Calculated properties

Compound  Symmetry  Case  Theory  Remark  Electron work function [eV]
intermetallic TaIrAl(10$\bar{1}$0)  P$\bar{6}$2m  12.8 Å film  DFT-r2SCAN  -  4.54
LaRuZn  P-62m  (10-10) surface, 6.0 Å film  DFT-HSE06  -  2.74
Ag2 In1 S1 Se2(010)  Cc  18.7 Å film  DFT (LDA)  -  5.91
Zr3NbC2N2  P-6m2  (11-20) surface, 6.3 Å film  DFT-r2SCAN  -  3.52
hafnium titanium vanadium selenide (HfTiVSe$_6$)  Cm  2D sheet, 1 layer  HSE06+D3(BJ)  -  6.17
intermetallic NiCu$_4$Al$_2$(11$\bar{2}$0)  R3m  5.3 Å film  DFT-PBEsol  -  4.25
intermetallic InAu$_2$SnBi(001)  C2/m  8.1 Å film  r2SCAN+rVV10  -  4.18
intermetallic WRuCu$_2$Al$_6$(010)  Amm2  4.3 Å film  r2SCAN+SOC  -  4.28
La2Au2Al  P4/mbm  (101) surface, 10.8 Å film  DFT-HSE06  -  2.81
intermetallic ScZr$_4$Cu(101)  P4/mmm  12.3 Å film  vdW-DF3-opt1  -  3.53
BaCo2Ge2  I4/mmm  (100) surface, 4.0 Å film  PBEsol+SOC  doubtful  4.57
AuSnAs  P3m1  (11-20) surface, 7.8 Å film  DFT-PBEsol  -  4.60
intermetallic Rh$_4$CuAl$_5$(101)  P4/mmm  11.6 Å film  DFT-PBEsol  -  4.06
hafnium titanium vanadium oxide (HfTi$_2$VO$_8$)  Immm  (001) slab, 9.9 Å film  DFT-PBEsol  -  5.41
intermetallic Pd$_2$AuAgSn$_4$(10$\bar{1}$0)  P$\bar{3}$m1  10.8 Å film  DFT (LDA)  -  4.30
diniobium carbide  -  (010)-oriented film, about 8 Å thick, with V for the outermost Nb  DFT-HSE06  doubtful  3.76
strontium copper arsenide (Sr$_2$Cu$_6$As$_5$)  I4/mmm  (101) slab, 12.4 Å film  DFT-r2SCAN  doubtful: the cells may differ in a second way, such as a distortion that only some of them made, so their differences needn't come from the stated change  4.20
intermetallic Mg$_2$YNi  -  (001)-oriented film, about 12 Å thick (on the ordered crystal's own axes), with In for the outermost Mg  v2-sregTM  -  4.03
intermetallic MnAu$_8$Cu$_2$(110)  C2/m  7.7 Å film  DFT-PBEsol  -  4.92
intermetallic Ta$_5$W$_4$Zn  -  (101)-oriented film, about 13 Å thick ({510} on the underlying cubic axes), with Nb for the outermost Ta  DFT-r2SCAN  -  3.89
Hf1 S2 Se2 V1  -  tellurium atom occupying a selenium lattice site (next to 2 Hf and 1 V) in a sheet, 1 in 12  DFT-PBEsol  doubtful  5.53
VZnGa2  I-4m2  (100) surface, 3.6 Å film  DFT-r2SCAN  doubtful: the cells may differ in a second way, such as a distortion that only some of them made, so their differences needn't come from the stated change  4.32
tantalum titanium carbide (TaTi$_4$C$_5$)  I4/m  (001) slab, 6.5 Å film  r2SCAN+SOC  -  4.01
PdAuAg4  C2/m  (100) surface, 17.0 Å film  DFT-r2SCAN  -  4.17